First-principles data

compound & space group & method & elastic Debye temperature θ$_D$ [K] \\
\hline
orthorhombic Mn$_6$Fe$_2$Co & Immm & PET-OMat-S (machine-learned potential) & 438.6 \\
Ba3Ga2 & C2/c & PBEsol & 132.4 \\
monoclinic Pd$_3$AgHg$_3$ & C2/m & PET-MAD-S 1.6 (machine-learned potential) & 170.7 \\
ZrPbO4 & I41/a & PBEsol & 316.6 \\
monoclinic Mg$_2$Ge$_2$SbAs$_2$P & C2 & HSE06 & 299.1 \\
monoclinic K$_2$CdSbH & P2$_1$/m & PBEsol & 184.4 \\
orthorhombic BaGeAsP & I2$_1$2$_1$2$_1$ & SOGGA11 & 222.8 \\
tetragonal Rb$_2$SiH$_5$F & I4mm & PBEsol & 254.5 \\
monoclinic Sn$_2$Si$_5$ & C2/m & PET-MAD-S 1.6 (machine-learned potential) & 380.9 \\
BaCa3W2O6F8 & P1 & PET-OMAD-S (machine-learned potential) & 239.9 \\
monoclinic Sr$_2$CaPbSe$_4$ & P2/m & r2SCAN & 256.4 \\
CaBaO2 & P4/mmm & rigid-ion Morse (force field) & 354.7 \\
monoclinic Cu$_2$Al$_2$STe$_3$ & C2 & r2SCAN & 276.8 \\
tetragonal YScCu & I4mm & PBEsol & 291.6 \\
monoclinic Sr$_2$Ni$_2$Sn$_2$N & C2/m & PBEsol & 253.8 \\
rhombohedral La$_3$AlS$_6$ & R3 & PBEsol & 249.5 \\